Simulation summary

- FeCo6 [C2/m, monoclinic], Si at infinite dilution: r²SCAN Si solution energy E_sol -0.79 eV, solution energy of Si referenced to its chemical potential at saturation 0.43 eV, ΔV per Si atom -1.5 Å^3